Simulation summary

With r2SCAN on HSE06 geometries, we obtain for a pair made of Mg-site Ga and Mg-site Ga in MgO (magnesium monoxide) (charge -1, spin 1/2, about C2h symmetry, nucleus: O with 4 Mg at 1.90 to 2.12 Å and 1 Ga at 2.13 Å, 2.13 Å from the atom with the most spin, mean of 2 alike) (remark: this charge is never the stable one) a quadrupolar coupling constant χ of oxygen-17 of 2.74 MHz and an atomic spin population (Voronoi partitioning) of 0.040 electrons.

Calculations on a C atom (bonded to 3 H and C) of intact adsorbed EtOH on amorphous Ta2O5 with 4.7 OH per nm² (coverage 0.79 per nm²) with HSE06 ΔSCF on r2SCAN+rVV10 geometries (remark: its lab check passed, but had no case like this; one small patch, and a learned potential made the glass; the surface is metastable, as it has a lower form) yield a C 1s core-level binding energy (CLBE, from the surface's pre-adsorption vacuum level, aligned to one measured peak) of 289.98 eV.

Calculations on polar orthorhombic Hf0.5Zr0.5O2 (space group 29) with cation-site Sr at 3.12% and compensating O vacancies on 1.56% of the O sublattice ((001) layer under equibiaxial strain of 0%, one Zr16Hf15SrO63 special quasi-random cell, domain-wall-free switching with interchange of spacer and polar sublayers) with DFT-LDA (remark: not checked against measurements) yield an activation barrier for ferroelectric switching of 56.1 meV per formula unit, an energy of the switched state relative to the initial state, with the dopant sites unchanged of 22.0 meV per formula unit and a ½ΔP on switching, c-axis component of 51.8 μC cm⁻².

With r2SCAN+rVV10 + harmonic transition-state theory on rescaled rev-vdW-DF2 geometries and vibrations, we obtain for near-surface diffusion of C away from the bulk in Si/Ti-terminated TiSi(210) (axes b < c < a, 1.0 C atoms/nm², from its most stable site up to 2.15 Å deep to that on the surface) (remark: not checked against measurements; a host atom moved far off its site) a log₁₀ rate constant (s⁻¹) at 200 °C of 3.1, a log₁₀ rate constant (s⁻¹) at 300 °C of 4.8 and a log₁₀ rate constant (s⁻¹) at 400 °C of 6.0.